r²SCAN run on tetragonal ordered K0.5Na0.5B5C (space group #107) finished: E_f = -0.19 eV/atom
r²SCAN run on Na2AgSbS3 (space group P21/m) finished: E_f = -0.75 eV/atom
r2SCAN+rVV10 run on monoclinic Ge1 O1 Rb2 S2 (space group #12) finished: E_f = -1.41 eV/atom
r2SCAN+rVV10 run on orthorhombic cesium tetrafluoroantimonate(III) (CsSbF4) (space group #59) finished: E_f = -2.69 eV/atom
r²SCAN run on monoclinic Li2 O4 Si1 Tl2 (space group #4) finished: E_f = -2.01 eV/atom
r²SCAN run on MgNiCu4 (space group Cmmm) finished: E_f = -0.02 eV/atom
r2SCAN+rVV10 run on hexagonal Na1 Te1 (space group #194) finished: E_f = -0.81 eV/atom [measured: Na1 Te1 (phase not stated): formation enthalpy -173.3 kJ/mol]
r²SCAN run on Tl5SbO5 (space group Cmc21) finished: E_f = -1.04 eV/atom
r²SCAN run on Sr2AuN (space group Cmcm) finished: E_f = -0.75 eV/atom
r²SCAN run on cubic Bi1 Ir1 Y1 (space group #216) finished: E_f = -0.72 eV/atom
PBEsol run on rhombohedral Ba1 Mg1 O6 Ta2 (space group #146) finished: E_f = -2.68 eV/atom
r²SCAN run on trigonal Co1 Li1 Nb1 S4 (space group #156) finished: E_f = -0.99 eV/atom